First-principles data

compound; space group; theory; energy of mixing from SnPb3STe3 and SnPb3SSe3 in the Pmm2 structure [meV/atom]
SnPb3STeSe2; Pmm2; r²SCAN; 12.34